Calculated properties

| Crystal | Space group | Theory | Remark | Result |
|---|---|---|---|---|
| Ga<sub>2</sub>PtSc<sub>2</sub> | P4/mbm | r2SCAN meta-GGA | - | states at the Fermi level per eV per atom of its element (Sc 3d) 0.86; states at the Fermi level per eV per atom of its element (Pt 5d) 0.20; states at the Fermi level per eV per atom of its element (Ga 4s) 0.015; states at the Fermi level per eV per atom of its element (Ga 4p) 0.24 |
| C<sub>4</sub>H<sub>4</sub>N<sub>4</sub>Cl<sub>2</sub> | P2<sub>1</sub>/c | r2SCAN+rVV10 | - | mean electron effective mass 2.90 electron masses |
| La<sub>2</sub>CF | R3m | r2SCAN meta-GGA | - | wavelength (dip in reflectance) 400 nm; reflectance (dip in reflectance) 34 % |
| Mg2CuAu5 | Pbam | r2SCAN meta-GGA | - | field gradient Vzz (Mg) -0.13 ×10²¹ V/m²; field gradient's asymmetry (Mg) 0.91; quadrupole coupling size (Mg) 0.636 MHz; highest NQR line (Mg) 0.171 MHz; field gradient Vzz (Cu) 1.65 ×10²¹ V/m²; field gradient's asymmetry (Cu) 0.24 |
| VCsPS<sub>5</sub> | P-1 | HSE06 hybrid DFT | - | theoretical band gap 1.5 eV |
| SnCo<sub>4</sub>Ti | F-43m | r2SCAN meta-GGA | - | formation energy -0.1 eV per atom |
| O3-lithium iron(III) oxide | - | HSE06 hybrid DFT | - | theoretical band gap 2.8 eV |
| OsNdO<sub>4</sub> | Pna2<sub>1</sub> | r2SCAN meta-GGA | - | electron density of states mass 2.4 m_e; effective density of conduction states at 300 K 9.6e+19 per cm³; distance to the next conduction band of its spin 0.00 eV; distance to the conduction bottom of the other spin 0.07 eV; hole mass 4.8 m_e; hole density of states mass 5.9 m_e |
| USc<sub>2</sub>Cs<sub>2</sub>Se<sub>6</sub> | C2/m | HSE06 hybrid DFT | - | theoretical least direct gap 2.59 eV |
| YTm<sub>2</sub>Tl<sub>3</sub>S<sub>6</sub> | C2/m | HSE06 hybrid DFT | 4f levels left out | theoretical band gap 1.9 eV |
| La<sub>5</sub>N<sub>4</sub>F | Immm | r2SCAN meta-GGA | - | bulk modulus 116 GPa |
| Ag2NiPdO4 | P2/m | r2SCAN+U | - | plasma frequency 0.30 eV; rms Fermi velocity 1.60 ×10⁵ m/s; resistivity times mean free path 982 ×10⁻¹⁶ Ω m²; lowest plasma frequency 0.25 eV; highest plasma frequency 0.34 eV; resistivity times mean free path along best axis 784 ×10⁻¹⁶ Ω m² |
| Gd<sub>2</sub>Cl<sub>5</sub> | P2<sub>1</sub>/m | r2SCAN+rVV10 | - | net magnetic moment 2.1 μB per atom |
| AuSc<sub>3</sub>N | C2/c | r2SCAN meta-GGA | - | colour CIELAB (L*) 68; colour CIELAB (a*) 0.00; colour CIELAB (b*) 0.00; colour CIELAB (C*) 0.00 |
| Sc2Zr | Cmcm | r2SCAN meta-GGA | - | states at the Fermi level 1.24 per eV per atom |
| Sn<sub>4</sub>Fe<sub>4</sub>Zr<sub>3</sub> | Pnma | r2SCAN meta-GGA | - | net magnetic moment 0.0 μB per atom |